Computed values

Q: What does PET-OMAD-S (machine-learned potential) give for AuAg9InSn (P4mm) (-1% uniaxial strain along [001])?
A: The atomic volume is 17.5 Å³/atom.